Simulation summary

When CaO:Sr (rock salt, 1 Sr_Ca in 16 f.u.) (stress-free) is calculated with LDA (remark: not checked against measurements), the formation energy with respect to 0.937 rocksalt CaO + 0.063 rocksalt SrO is 18.4 meV per formula unit.